| Compound | Theory | Nearest-neighbour C_ads–Ir_surf distance [Å] | Longest intra-adsorbate C-C bond length [Å] | Maximum C–H bond distance in the adsorbate [Å] |
|---|---|---|---|---|
| CHCHC adsorbed on Ir(100) | rev-vdW-DF2 | 1.93 | 1.44 | 1.10 |